Computed values

Q: What does HISS give for a neutral vanadium-on-Zr antisite (4-fold site) in monoclinic Zr2VS4Te2 in Cm (27-atom host supercell)?
A: The net spin moment of the cell is 5.989 μB and the largest spin moment on one atom is 1.813 μB.

Q: What does rVV10 give for Co on the S site (site 1 of 3) in monoclinic zirconium trisulfide in P2_1/m (1/24 substitution)?
A: The net spin moment of the cell is 1 μB and the largest spin moment on one atom is 1.048 μB.

Task: estimate the BEEF-vdW result for Hg on the Al site in cubic double perovskite strontium aluminum tantalate (1/4 substitution) (remark: doubtful).
Answer: net spin moment of the cell 0.999 μB and largest spin moment on one atom 0.239 μB

Task: estimate the HSE06 hybrid DFT result for Ca substituting for Na in Na2LiRhH6 in P-3m1 (1 in 6) (remark: doubtful).
Answer: net spin moment of the cell 0.250 μB and largest spin moment on one atom 0.022 μB

Q: What does MGGAC give for a neutral Hf vacancy in rhombohedral strontium hafnate in R-3c (30-atom host supercell)?
A: The net spin moment of the cell is 3.966 μB.

Q: What does r2SCAN meta-GGA give for Pt on the Y site in tetragonal yttrium orthovanadate in I4_1/amd (1/6 substitution)?
A: The net spin moment of the cell is 1 μB and the largest spin moment on one atom is 0.480 μB.

Q: What does r²SCAN+rVV10 give for a neutral Ti vacancy (site 2 of 2) in monoclinic HfTi2O6 in Cm (36-atom host supercell)?
A: The net spin moment of the cell is 2 μB and the largest spin moment on one atom is 0.723 μB.

Task: estimate the r²SCAN+D4 result for neutral H at an interstitial site in trigonal Mg3Cd2ZnS6 in P3m1 (48-atom host supercell) (remark: doubtful: the moment doesn't fit the electron count, so bands are partly filled on this k-mesh).
Answer: net spin moment of the cell 0.778 μB and largest spin moment on one atom 0.065 μB